{"compound": "tetragonal Cd2GeTe4", "space_group": "I-4", "method": "vdW-DF3-opt2", "directionally averaged hole effective mass (harmonic mean) [mₑ]": 0.119}
{"compound": "MoZn2Al", "space_group": "P4/mmm", "method": "r2SCAN", "mean atomic volume [Å3/atom]": 14.2}
{"compound": "L12 AlNi3", "system": "under uniaxial strain of +2% in the [001] direction, other dimensions fixed", "method": "PET-OMat-S (machine-learned potential)", "min. optical phonon freq. at Γ (imag. as negative) [cm^-1]": 196.7}
{"compound": "In4SSeTe4", "space_group": "Pm", "method": "rVV10", "min. optical phonon freq. at Γ (imag. as negative) [cm^-1]": 11.92}